Relaxed structures from a DFT study of the aqueous cleavage of the Si-N bond of Si(NH2)F2-N(SiH3)2 (a cluster model of silicon nitride) by two HF; 3 further explicit waters, its parts already together

They can include metastable forms and fragments. Learned potentials proposed many of the starting structures.

The reactants' complex (4 F, 16 H, 2 N, 3 O and 3 Si atoms, singlet), relaxed in B3LYP-D4 in a continuum of water:
28
pbc="F F F"
N 0.803 0.15 -0.059
Si 0.66 -0.106 1.679
F 1.308 1.19 2.336
F 1.621 -1.332 2.013
N -0.904 -0.424 2.189
Si -2.13 0.854 2.252
Si -1.421 -2.056 2.651
F -0.11 0.374 -3.515
F 2.122 0.918 -3.678
O -0.945 1.807 -1.415
O -0.01 -1.762 -1.901
O 3.214 0.894 -1.203
H 0.159 0.905 -0.43
H 0.521 -0.696 -0.627
H -1.467 2.104 1.818
H -2.638 0.985 3.636
H -3.246 0.517 1.341
H -0.798 -2.456 3.932
H -2.892 -1.979 2.798
H -1.049 -3.016 1.588
H 1.773 0.413 -0.392
H 3.891 0.2 -1.167
H -0.702 1.373 -2.269
H -0.899 -2.109 -1.728
H -0.706 2.74 -1.522
H -0.134 -1.051 -2.576
H 1.084 0.666 -3.613
H 2.897 0.897 -2.136

The products' complex (4 F, 16 H, 2 N, 3 O and 3 Si atoms, singlet), relaxed in B3LYP-D4 in a continuum of water:
28
pbc="F F F"
N 2.905 0.821 0.493
Si 1.046 1.219 0.856
F 1.278 0.652 2.42
F -0.592 1.54 1.155
N -0.758 -0.903 -1.939
Si -2.324 -0.181 -1.614
Si 0.334 -0.389 -3.214
F 0.87 1.595 -0.773
F 1.503 2.78 1.26
O 0.645 -0.525 0.392
O -0.619 -2.016 2.097
O -2.207 0.077 2.808
H 3.49 0.941 1.325
H 3.045 -0.141 0.169
H -2.752 -0.572 -0.252
H -3.358 -0.631 -2.583
H -2.174 1.286 -1.715
H 0.156 -1.235 -4.422
H 1.74 -0.516 -2.765
H 0.017 1.016 -3.552
H 3.289 1.435 -0.232
H -2.124 0.39 3.722
H 0.202 -1.119 1.089
H -0.07 -2.316 2.837
H 0.142 -0.643 -0.473
H -1.236 -1.34 2.48
H -0.782 -1.925 -1.843
H -1.666 0.698 2.276

An intermediate (4 F, 16 H, 2 N, 3 O and 3 Si atoms, singlet), relaxed in B3LYP-D4 in a continuum of water:
28
pbc="F F F"
N -1.17 0.342 1.26
Si 0.493 0.574 0.454
F -0.097 -0.374 -0.842
F 0.987 1.375 1.869
N 0.713 1.964 -0.548
Si 1.443 3.406 0.134
Si 0.188 1.92 -2.221
F -1.177 -2.167 2.525
F 1.694 -2.934 -0.095
O 1.636 -0.633 0.727
O -2.181 -2.157 -1.229
O -0.884 -3.596 0.635
H -1.38 1.079 1.942
H -1.21 -0.562 1.778
H 0.585 4.049 1.158
H 1.631 4.377 -0.972
H 2.776 3.131 0.72
H -1.255 1.598 -2.34
H 0.968 0.961 -3.04
H 0.394 3.274 -2.789
H -1.942 0.316 0.584
H 0.052 -3.501 0.356
H 2.218 -0.503 1.492
H 1.68 -1.985 0.218
H -2.209 -2.526 -2.125
H -1.502 -1.456 -1.261
H -1.044 -2.812 1.707
H -1.408 -3.162 -0.094

An intermediate (4 F, 16 H, 2 N, 3 O and 3 Si atoms, singlet), relaxed in B3LYP-D4 in a continuum of water:
28
pbc="F F F"
N -2.487 0.774 -0.013
Si -0.812 -0.17 -0.253
F -1.017 -0.101 -1.93
F -0.674 -0.338 1.429
N 0.163 1.347 -0.25
Si 0.861 1.891 1.236
Si 0.367 2.223 -1.728
F -1.721 -1.638 -0.257
F 1.014 -3.341 1.184
O 0.69 -1.261 -0.494
O 3.09 -0.35 -1.014
O -1.357 -3.609 1.486
H -2.515 1.27 0.883
H -3.299 0.149 -0.032
H -0.148 2.264 2.264
H 1.666 3.113 0.968
H 1.784 0.9 1.848
H -0.926 2.639 -2.336
H 1.136 1.483 -2.764
H 1.126 3.47 -1.446
H -2.639 1.477 -0.742
H -1.649 -3.391 2.387
H 1.585 -0.833 -0.669
H 0.835 -2.01 0.134
H 3.111 0.166 -1.836
H 3.466 0.241 -0.342
H -1.663 -2.865 0.914
H 0.014 -3.5 1.372

An intermediate (4 F, 16 H, 2 N, 3 O and 3 Si atoms, singlet), relaxed in B3LYP-D4 in a continuum of water:
28
pbc="F F F"
N 0.772 -1.159 1.121
Si 0.722 -0.309 -0.528
F -0.922 0.031 -0.201
F 2.385 -0.581 -0.628
N 0.357 -1.19 -1.961
Si -1.317 -1.438 -2.43
Si 1.675 -1.833 -2.93
F 1.396 0.697 3.064
F 1.011 1.309 -0.524
O -0.267 3.491 0.743
O -0.54 2.047 2.992
O -2.391 0.293 2.143
H 1.471 -1.91 1.148
H 1.037 -0.489 1.883
H -2.085 -2.155 -1.384
H -1.316 -2.281 -3.649
H -2.007 -0.167 -2.757
H 1.077 -2.453 -4.136
H 2.441 -2.879 -2.211
H 2.604 -0.77 -3.38
H -1.286 1.432 2.744
H 0.509 1.333 3.044
H 0.343 4.244 0.795
H 0.193 2.829 0.194
H -0.131 -1.563 1.396
H -0.44 2.653 2.205
H -2.017 0.157 1.251
H -3.276 0.66 1.994

An intermediate (4 F, 16 H, 2 N, 3 O and 3 Si atoms, singlet), relaxed in B3LYP-D4 in a continuum of water:
28
pbc="F F F"
N 0.915 -2.072 0.93
Si 0.688 -0.33 0.072
F -0.986 -0.422 0.469
F 2.365 -0.28 -0.159
N 0.397 -1.112 -1.537
Si -1.214 -1.524 -1.999
Si 1.742 -1.354 -2.593
F 0.95 0.329 1.681
F 0.501 1.269 -0.502
O -0.112 3.663 0.574
O -0.486 2.223 2.638
O -2.64 0.974 2.098
H 1.61 -2.642 0.439
H 1.224 -1.996 1.903
H -1.841 -2.535 -1.103
H -1.188 -2.125 -3.359
H -2.138 -0.36 -2.069
H 1.257 -1.954 -3.865
H 2.758 -2.294 -2.044
H 2.45 -0.099 -2.96
H -1.424 1.818 2.49
H 0.132 1.477 2.368
H 0.648 4.264 0.615
H 0.19 2.885 0.052
H 0.045 -2.61 0.936
H -0.355 2.92 1.886
H -2.19 0.405 1.436
H -3.299 1.484 1.601

An intermediate (4 F, 16 H, 2 N, 3 O and 3 Si atoms, singlet), relaxed in B3LYP-D4 in a continuum of water:
28
pbc="F F F"
N 0.588 -3.199 0.804
Si 0.172 -1.521 -0.026
F -1.381 -2.098 -0.351
F 0.725 -2.132 -1.498
N -0.263 0.168 -0.886
Si 0.686 0.5 -2.398
Si -2.045 0.449 -1.097
F 1.728 -0.96 0.338
F -0.373 -0.918 1.467
O 0.179 2.544 0.734
O -1.074 1.358 2.842
O 2.81 1.615 0.713
H 0.246 -3.992 0.252
H 1.597 -3.334 0.922
H 0.535 1.953 -2.643
H 2.104 0.168 -2.203
H 0.063 -0.254 -3.503
H -2.55 -0.441 -2.157
H -2.728 0.274 0.194
H -2.167 1.856 -1.544
H 0.017 0.931 -0.23
H -0.914 0.493 2.415
H -0.334 2.283 1.538
H -0.25 3.337 0.379
H 0.168 -3.285 1.735
H -2.039 1.452 2.863
H 2.559 0.681 0.601
H 1.943 2.072 0.737

An intermediate (4 F, 16 H, 2 N, 3 O and 3 Si atoms, singlet), relaxed in B3LYP-D4 in a continuum of water:
28
pbc="F F F"
N -1.15 1.723 -0.672
Si -0.498 0.062 -0.172
F -1.474 0.15 1.206
F 0.569 0.188 -1.476
N -1.256 -1.369 -0.769
Si -0.753 -2.027 -2.316
Si -2.503 -2.146 0.19
F 2.934 3.005 -0.354
F 0.744 3.559 -0.009
O 0.865 0.048 0.86
O 0.73 -0.023 3.417
O 3.188 0.508 0.223
H -1.29 1.795 -1.687
H -2.036 1.97 -0.218
H 0.66 -2.477 -2.307
H -1.602 -3.209 -2.596
H -0.946 -1.058 -3.421
H -3.704 -1.293 0.353
H -2.007 -2.548 1.528
H -2.914 -3.377 -0.526
H -0.454 2.472 -0.424
H 3.468 0.013 -0.564
H 1.891 0.21 0.541
H 0.164 -0.745 3.737
H 0.782 0.01 1.881
H 1.605 -0.203 3.799
H 1.823 3.288 -0.182
H 3.167 1.473 -0.044
